First-principles data

transition-state theory on r2SCAN+rVV10 predicts that the reaction WF6 → WF5* + F* on bare Mo(110) (1.12 nm² cell, gas at 10 Pa) (remark: this method missed its lab check on sticking probabilities; a higher saddle may lie on the way; a lower path may exist) has a log10 of the back-reaction rate constant in s⁻¹ at 250 °C of 4.1.

HSE06 on r2SCAN geometries gives an O atom (bonded to 3 In and 1 Ga; 2.98 Å from the defect) at an O vacancy holding one H (charge +1; as H on metal; the missing O was bonded to 1 In and 2 Ga; nearest metals Ga at 1.7 Å, In at 2.2 Å, Ga at 2.4 Å, Ga at 2.7 Å and Ga at 3.5 Å) in amorphous indium gallium oxide with an atomic In:Ga ratio of 3:1 (remark: such values missed their lab check; a learned potential made the glass) an oxygen-17 quadrupolar coupling C_Q of 3.43 MHz.

PBEsol (partly with r2SCAN force constants) + T-matrix and Boltzmann transport gives Mn on C's site in 4H-SiC (space group P63mc) (4H polytype, quasi-cubic (k) C site, charge +2, 3 unpaired electrons, Mn relaxed off the site, like an interstitial beside a vacancy, no free-carrier scattering, averaged over directions) (remark: the same calculation in r2SCAN missed its lab check on dopants that give free carriers; the defect's scattering is probably a little low; leaves out scattering by the defect's spin or reorientation; rough, as it's largely extrapolated to long waves; from a small supercell, whose images affect the defect strongly) a κL at 300 K with 1 × 10²¹ defects/cm³ of 46.2 W/mK.

PBE0-D3(BJ)//ωB97X-D3(BJ) predicts that the production of PF3⁻ plus Cr(PF3)2 by dissociative attachment of a free electron to vapor-phase Cr(PF3)3 (remark: not checked against measurements; a ground state's spin is unsure) has a thermochemical reaction threshold ΔE(0 K) of 1.38 eV.

r2SCAN+rVV10//rev-vdW-DF2 gives the Al(CH3)3* + TiCl4* ⟶ Al(CH3)3Cl* + TiCl3* step at the Al-terminated γ-TiAl (110) slab (remark: this method puts whole depositions too far uphill; the energy of spin polarization is rev-vdW-DF2's; the slab's lower magnetic state isn't used) a ΔE of reaction with adsorbates at infinite separation of 0.87 eV.

PBEsol on HSE06 geometries gives P at the N position in beta-Si3N4 (charge -1, spin 1/2, on the N site with 3 Si at a mean 1.74 Å, about C1 symmetry, nucleus: N with 3 Si at 1.70 to 1.75 Å, 1.75 Å from the atom with the most spin) (remark: this charge is never the stable one) an a_iso(¹⁴N) of 73.8 MHz, a dipolar hyperfine coupling T of ¹⁴N (A∥ = A_iso + 2T) of 3.16 MHz and an atomic spin population (Voronoi partitioning) of 0.089 electrons.

DFT (r2SCAN) gives aluminum on tantalum's site in a stack of monoclinic HfO2(001) sandwiched between TaN(001) electrodes (in the interfacial atomic layer of the electrode at interface 1, 4 N and 1 O nearest neighbours, areal density 7.5×10¹³ cm⁻²) (remark: one site in one model; includes a wider rearrangement of the stack; another form of the defect shifts it differently; only its sign was checked against measurements) a ΔΦe, positive for increasing effective work function of -0.14 eV.

PBEsol on HSE06 geometries gives O on C's site next to a vacancy of C in C (space group Fd-3m) (charge -2, spin 1, about Cs symmetry, nucleus: C with 4 C at 1.53 to 1.55 Å, 2.43 Å from the atom with the most spin) a ¹³C isotropic hyperfine parameter a_iso of 12.4 MHz, an anisotropic ¹³C HFC A_aniso (A∥ = A_iso + 2A_aniso) of 1.73 MHz and an atomic spin population (Voronoi partitioning) of 0.026 electrons.

transition-state theory on RPBE//r2SCAN+rVV10 predicts that the reaction SiH3CH3(g) → SiH2CH3* + H* (dissociative adsorption) at two neighbouring rebonded atoms at a step's foot (bare Si and bare Si) on Si(001)-(2×1):H surface with SB steps of the rebonded type, bare only at the reaction site (4.73 nm² slab cell) (remark: r2SCAN+rVV10 missed its lab check on barriers; the saddle may be that of another motion) has a decadic logarithm of the rate per available site in 1/s, from the gas phase over the barrier, at 1 Torr and 400 °C of 0.7, a decadic logarithm of the rate per available site in 1/s, from the gas phase over the barrier, at 1 Torr and 600 °C of 1.1, a decadic logarithm of the rate per available site in 1/s, from the gas phase over the barrier, at 1 Torr and 800 °C of 1.4 and a decadic logarithm of the rate per available site in 1/s, from the gas phase over the barrier, at 1 Torr and 1000 °C of 1.6.

B3LYP-D4/C-PCM with no outer waters gives [Ni(C4H4O6)(H2O)5] in water (octahedral, triplet, ligand bound by 1 carboxyl O, protonated at alcohol O ×2; ligand, in any protonation state: L-tartrate) a max. harmonic vib. freq. of 3824 cm-1.

r2SCAN+rVV10 gives the reaction Si-O + HCl → Si-Cl + H-O of one molecule with one Si-O bond in amorphous SiO2 with one OH group per six Si atoms (Si36O75H6 model) (scission of a representative 1.59 Å bond, with 4 O around the attacked silicon and 2 Si subtending 172° at the leaving oxygen) (remark: this method missed its lab check on reaction energies; the glass is a bond-switching model; the attacked bond doesn't fully break) a free energy change of the reaction at 25 °C with every gaseous species at 1 bar of 1.67 eV, a free energy change of the reaction at 400 °C with every gaseous species at 1 bar of 2.27 eV and a free energy change of the reaction at 900 °C with every gaseous species at 1 bar of 3.04 eV.

transition-state theory on r2SCAN+rVV10 gives the reaction O-H* + MoCl5 → O-MoCl4* + HCl at a full inhibitor layer of butyltrihydroxysilane (bound by Si(nBu)(OH)3 + OH* → SiC4H11O3* + H2O; 3.6 per nm²), less one molecule per cell, on a-Al2O3 slab with 7.2 surface OH per nm² (1.11 nm² supercell, gas pressure 10 Pa) (remark: not checked against measurements; an unconfirmed saddle; one patch of a glass that a learned potential made; the reference layer relaxed to a lower form; the slab has a lower form; with estimated vibrations) an Arrhenius activation energy of the surface reaction starting from the adsorbed state at 400 °C of 0.29 eV, a log10(A / s⁻¹) for the reaction from the adsorbed state at 400 °C of 13.2, a log10 k_fwd (k_fwd in s⁻¹, adsorbed reactant) at 400 °C of 11.0 and a log10 of the probability of reaction per gas-surface collision at 400 °C of 0.0.

r2SCAN ΔSCF on r2SCAN+rVV10 geometries predicts that a C atom (bonded to 3 H and N; one of 8 alike) of intact adsorbed Zr(NMe2)4 on amorphous SiO2 with 4.1 OH per nm² (coverage 0.69 per nm²) (remark: not checked against measurements; one small patch, and a learned potential made the glass; the surface is metastable, as it has a lower form; at best metastable, as a reacted form is lower) has a C 1s CLS (reference: C coordinated to 3 H and 1 N in a free Zr(NMe2)4 molecule) of -0.26 eV, a C 1s core-level shift in the initial-state approximation, referenced to C with 3 H and one N as bonded neighbors in gaseous Zr[N(CH3)2]4 of 0.44 eV and a final-state (screening) part of the C 1s shift (relative to C bonded to 3 H and N in gaseous Zr(NMe2)4) of -0.70 eV.

transition-state theory on HSE06-D3(BJ)//r2SCAN+rVV10 gives Mo(CO)6 adsorbed on wurtzite-structure (B4) CoO(0001) with 5.7 bridging OH per nm², standing in for the native oxide of cobalt (lateral cell area: 1.40 nm²) (remark: not checked against measurements) a kB T² d ln k_des/dT for molecular desorption at 250 °C of 0.56 eV, a log10 k_des (k_des in s⁻¹) for desorption of the intact molecule at 150 °C of 10.0, a log10 k_des (k_des in s⁻¹) for desorption of the intact molecule at 250 °C of 11.3, a log10 k_des (k_des in s⁻¹) for desorption of the intact molecule at 350 °C of 12.2 and a log10 k_des (k_des in s⁻¹) for desorption of the intact molecule at 450 °C of 12.8.

DFT (r2SCAN) predicts that an O atom (bonded to 3 In; 3.41 Å from the defect) at an O vacancy holding two H (charge 0; as two H on metals; the missing O was bonded to 2 Ga and 1 Zn; nearest metals Ga at 1.9 Å, Zn at 2.1 Å, Ga at 2.5 Å, Ga at 3.1 Å and Zn at 3.4 Å) in amorphous InGaZnO4 (remark: such values missed their lab check; a learned potential made the glass) has an oxygen-17 quadrupolar coupling C_Q of 4.75 MHz and an EFG asymmetry parameter η of 0.41.

harmonic transition-state theory on rev-vdW-DF2 gives CH3C(CH2)NC* dissociation to CH2C(CH2)NC* + H* on the NiSi(111) surface exposing both Ni and Si (remark: this method missed its lab check on barriers; the surface itself rearranges; the barrier may be far too high, as the path may not begin at the reactant's lowest pose) a 200 °C forward rate constant, log10(k/s⁻¹) of 0.3, a 300 °C forward rate constant, log10(k/s⁻¹) of 2.6 and a 400 °C forward rate constant, log10(k/s⁻¹) of 4.2.

r2SCAN on PBEsol geometries gives a random distribution of aluminum vacancies in NiAl (space group Pm-3m, no. 221) (11.8 defects per 100 lattice sites, i.e. 24% of the Al sublattice) (remark: many defects may have changed form on relaxing; not fully relaxed) a g(EF), electronic density of states per atom at the Fermi level of 0.52 states/(eV atom).

PBEsol on rescaled r2SCAN geometries gives the O interstitial in Pd2Si (space group P-62m, no. 189) (energetically most favorable site, O supplied by H2O precursor, H2 given off) (remark: not checked against measurements) a solution energy without ZPE correction of 2.51 eV and a ZPE-corrected solution energy (ZPE from r2SCAN) of 2.27 eV.

DFT-LDA gives Pca2₁ HfO2 with 3.12% Mg on cation sites, compensated by vacancies on 1.56% of O sites (Hf31MgO63 SQS (one configuration), (001) film, in-plane strain -1% biaxial, single domain, long axis labelled 1, polarization axis labelled 3 with its sense taken from the fluorite parent) (remark: not checked against measurements) an elastic stiffness constant C44 of 91 GPa, an elastic stiffness constant C55 of 98 GPa and an elastic stiffness constant C66 of 139 GPa.

ωB97M-V//ωB97X-D3(BJ) gives gaseous CS2 (name: carbon disulfide) a S 3p AO contribution to the excess-electron MO (optimized anion) of 50 %, a C 2p AO contribution to the excess-electron MO (optimized anion) of 34 %, a C 2s AO contribution to the excess-electron MO (optimized anion) of 6 %, an excess-electron orbital weight outside the occupied free-atom shells (relaxed anion) of 10 % and an rms radius of the anion orbital holding the extra electron after geometry relaxation of 2.0 Å.

LAK on r2SCAN geometries predicts that an O atom (bonded to 2 In, 1 Ga and 1 Zn; 3.50 Å from the defect) at an O vacancy (charge +2; the missing O was bonded to 2 In, 1 Ga and 1 Zn; nearest metals Zn at 1.8 Å, Ga at 2.5 Å, In at 2.6 Å, In at 2.7 Å and Zn at 3.5 Å) in amorphous indium gallium zinc oxide with an atomic ratio of In:Ga:Zn = 4:2:3 (remark: such values missed their lab check; a learned potential made the glass; the structure isn't a minimum in HSE06) has an oxygen-17 quadrupolar coupling C_Q of 2.84 MHz.

ωB97M-V/C-PCM//B3LYP-D4 gives the aqueous cleavage of the Si-Ge bond of SiH2(OH)-GeH3 (a cluster model of SiGe) by water (3 further explicit waters, in pure water, associative path) (remark: this method missed its lab check) a ΔG of the reactant complex vs. separated reactants (25 °C) of 19.1 kJ/mol, a G(first intermediate, adduct) − G(separated reactants) at 25 °C of 97.6 kJ/mol, a Gibbs free energy of the second intermediate (bond cleaved, new group on the central atom) relative to the separated reactants at 25 °C of 59.3 kJ/mol, a free energy of the third transition state (2 hydrogen transfers) relative to the isolated reactants at 25 °C of 68.7 kJ/mol and a ΔG of the product complex vs. separated reactants (25 °C) of -69.2 kJ/mol.

binary-encounter-Bethe (BEB) theory on Hartree-Fock orbitals with an ωB97M-V threshold gives gaseous NbMe3 (name: trimethylniobium) (remark: not checked against measurements; Hartree-Fock's electronic state may differ from DFT's) a total ionization cross section at an incident electron energy of 50 eV of 14.3 Å², a total ionization cross section at an incident electron energy of 70 eV of 14.9 Å², a total ionization cross section at an incident electron energy of 100 eV of 14.3 Å², a total ionization cross section at an incident electron energy of 200 eV of 11.1 Å², a total ionization cross section at an incident electron energy of 500 eV of 6.42 Å² and a total ionization cross section at an incident electron energy of 1000 eV of 3.87 Å².

PBEsol on HSE06 geometries gives Pt at the Ga position in GaN (charge 0, spin 3/2, about C3v symmetry, nucleus: Ga with 4 N at 1.93 to 1.95 Å, 3.21 Å from the atom with the most spin, mean of 6 alike) a CQ(⁶⁹Ga) of -4.52 MHz and an atomic spin population (Voronoi partitioning) of 0.014 electrons.

rev-vdW-DF2 predicts that the reaction cyclo[CH2CH2CHCHCH]* → CpH* + H* on Sc/Si-terminated ScSi(010) (axes c < a < b) (remark: the barrier may be too low, as DFT didn't follow the whole path) has a transition-state C–H bond length for the bond being broken of 1.86 Å, a magnitude of the TS imaginary frequency with the slab atoms held fixed of 548 cm-1, a q_ads(TS), net Bader charge of -1.24 e and a zero-point energy contribution to the forward activation barrier of -0.17 eV.

DFT (r2SCAN) gives rock salt AlN with Yb on 16.7% of the cation sites (stress-free, one quasi-random Al40Yb8N48 cell) (remark: the same calculation in HSE06 missed its lab check; 4f levels left out) a computed band gap (counting any defect levels) of 2.63 eV.

harmonic transition-state theory on optB88-vdW//rev-vdW-DF2 gives MoO2Cl2(ads) → MoO2Cl(ads) + Cl(ads) on MoSi2(112) (tetragonal, Si termination, O precoverage 12.1 nm⁻²) (simulation cell of 1.24 nm² in the surface plane) (remark: the same calculation in rev-vdW-DF2 missed its lab check on clean surfaces' barriers; the surface itself rearranges; the layer rearranges into a higher form than its reference, and a lower one may exist; the layer has a lower arrangement that the search missed; the saddle has no imaginary mode on a rigid slab; may include a further rebuilding of the surface; DFT didn't follow the whole path) a log10 of the reverse reaction rate per site in s⁻¹ at unit coverages and 300 °C of -5.0.

r2SCAN+rVV10 gives Ca and Ti co-doped wurtzite GaN (4.17% and 4.17% of cation sites, respectively) (fully relaxed, one Ga44Ca2Ti2N48 SQS, uniform switching through the layered hexagonal (P6_3/mmc) structure) a mean anion shift relative to the cation sublattice of 1.270 Å and an average dynamical charge per anion along the switching path of -2.98 e.

ωB97X-D3(BJ) predicts that the transition state of the gas-phase abstraction Cu(iPr-amd) + Cl → Cu(CH3CH(CH3)NC(CH3)NC(CH3)CH3) + HCl (doublet path; iPr-amd: N,N'-diisopropylacetamidinate) has an imaginary frequency ν‡ (absolute value) of 359 cm-1, a length of the extra copper-chlorine bond connecting the two reaction partners of 2.29 Å, a Cu–Cl Mayer BO (additional inter-reactant bond) of 0.48, a Hirshfeld fragment charge (first reactant) of 0.03 e and a net spin population (α − β) on the first reactant moiety of 0.95.

DFT (r2SCAN) gives a single vacancy at the (311) surface of face-centered cubic aluminum (extended 132-site supercell, bulk-truncated surface) (remark: not checked against measurements) an E_form vs. bulk of 0.25 eV.

PBEsol on r2SCAN geometries predicts that Mn_Al at the ISF on the (111) plane in AlAs (space group F-43m, no. 216) (charge state -1) (remark: not checked against measurements) has a dopant segregation energy at the site closest to the fault plane, taken from the side of the polar fault with the lower dopant energy, negative values meaning segregation is favored of 0.024 eV and a minimum segregation energy over sites near the planar fault, for the side of the polar fault on which the defect has the lower energy, negative if bound to the fault of -0.007 eV.

transition-state theory on optB88-vdW//r2SCAN+rVV10 predicts that tetrakis(tert-butoxo)hafnium adsorbed on a full inhibitor layer of acetic acid (bound by AcOH → C2H3O2* + ½ H2; 6.7 per nm²) on clean Cu(111) (1.48 nm² supercell, gas pressure 10 Pa) (remark: not checked against measurements; with estimated vibrations) has a log10 of the equilibrium fractional coverage of the molecular (non-dissociated) precursor state at 250 °C, ignoring its reactions of -8.9.